{"compound": "clean β-Si3N4(0001) slab", "system": "C atom (bonded to 3 H and N; C-N 1.47 Å; one of 9 alike) of intact adsorbed Ta(NMe2)5, at a coverage of 0.67/nm²", "method": "r2SCAN ΔSCF on r2SCAN+rVV10 geometries", "remark": "its lab check passed, but had no case like this; the surface is metastable, as it has a lower form; at best metastable, as a reacted form is lower", "core-level C 1s binding energy (from the vacuum level of the adsorbate-free surface, calibrated to one measured line) [eV]": 291.61}